PBEsol predicts that a neutral silicon vacancy defect in TaHfSi in Pnma, orthorhombic (calculated in a cell of 24 atoms) has a DOS near E$_{F}$ (about ±0.4 eV) of 0.594 states/eV per atom.
PBE predicts that the (001) face of hafnium titanate (HfTiO$_{4}$) in C2/m, monoclinic (6.5 Å thick film) has a surface energy of 1.06 J m⁻².
PBE gives LaLu5Sc2O12 in Cm (remark: doubtful) an average electron effective mass of 0.52 m0.
r2SCAN gives LiSrSbS3 in P21/c (remark: doubtful: it includes the strain energy of another functional's geometry) a formation enthalpy of -1.36 eV atom⁻¹.